Computed values

Crystal, Space group, Method, Remark, Formation energy referenced to the I4/mmm phases of Ba4Au2O and Sr4Au2O [meV/atom]
BaSr3Au2O (barium strontium gold oxide), No. 71, r²SCAN, doubtful: the cell and its end members may not have kept one structure, 40.95